HfWCo (space group Imma) | r²SCAN | heat of formation: -0.08 eV per atom
(C$_2$H$_3$N)$_2$(Br$_2$) (space group C2/m) | r2SCAN+rVV10 | heat of formation: 0.00 eV per atom
PdCrS$_2$ (space group R-3m) | r²SCAN | heat of formation: -0.65 eV per atom
PtAuSe3 (space group P2/m) | r2SCAN+rVV10 | heat of formation: -0.27 eV per atom
LiAl(CO3)2 (space group C2/c) | HSE | heat of formation: -2.00 eV per atom
Ba$_2$Pt$_2$Sn (space group Fdd2) | r²SCAN | heat of formation: -0.89 eV per atom
BiMnF$_8$ (space group Imm2) | r2SCAN+U+rVV10 | heat of formation: -2.23 eV per atom
MnFe$_2$CoB$_4$ (space group Pm) | r²SCAN | heat of formation: -0.29 eV per atom